Computed values

Q: What does DFT (LDA) give for a Fe₂Ir(110) slab (C2/m) (7.9 Å thick)?
A: The DOS within ~0.2 eV of EF is 1.327 states/eV per atom, the spin polarization near the Fermi level is -18.39 % and the largest local magnetic moment (spin contribution) is 3.093 μ_B.

Task: estimate the DFT-r2SCAN result for a PdAu₄In(100) slab (C2/m) (17.4 Å thick).
Answer: DOS within ~0.2 eV of EF 0.329 states/eV per atom

Task: estimate the r²SCAN+rVV10 result for a sheet of ZrSnSe4 (C2/m) (2 layers).
Answer: DOS within ~0.2 eV of EF 0.170 states/eV per atom

Q: What does DFT-r2SCAN give for a (110)-cut slab of Sc₂HfCu (around 9 Å in thickness, indices relative to the ordered structure's axes, outermost Cu exchanged for Mn)?
A: The DOS within ~0.2 eV of EF is 1.146 states/eV per atom, the spin polarization near the Fermi level is -18.42 % and the largest local magnetic moment (spin contribution) is 3.941 μ_B.

Q: What does DFT (LDA) give for a (001)-cut slab of LaIrGe (around 10 Å in thickness, indices relative to the ordered structure's axes, outermost La exchanged for Y)?
A: The DOS within ~0.2 eV of EF is 0.497 states/eV per atom.

Q: What does SCAN+rVV10 give for BaGaAl (P-6m2)?
A: The DOS within ~0.2 eV of EF is 0.594 states/eV per atom and the avg. Fermi velocity vF is 3.286 10⁵ m/s.

Task: estimate the optB88-vdW result for PtAl4Si (R-3m).
Answer: DOS within ~0.2 eV of EF 0.300 states/eV per atom

Q: What does DFT-HSE06 give for an AgTeSe₄(110) slab (P2/c) (11.9 Å thick)?
A: The DOS within ~0.2 eV of EF is 0.306 states/eV per atom.

Q: What does r²SCAN+rVV10 give for an ultrathin sheet of GeSeTe (P3m1) (3L)?
A: The DOS within ~0.2 eV of EF is 0.521 states/eV per atom.

Task: estimate the DFT-HSE06 result for a (110) film of MgMnAu2 (about 9 Å thick, with Zn for the outermost Mg) (remark: doubtful).
Answer: DOS within ~0.2 eV of EF 0.317 states/eV per atom and spin polarization near the Fermi level -14.79 %

Task: estimate the DFT-HSE06 result for a MgZnGa(112̄0) slab (P6̄m2) (6.5 Å thick).
Answer: DOS within ~0.2 eV of EF 0.288 states/eV per atom

Q: What does DFT-r2SCAN give for a Sc₅Co₄Cu(110) slab (P4/mmm) (8.7 Å thick)?
A: The DOS within ~0.2 eV of EF is 0.837 states/eV per atom.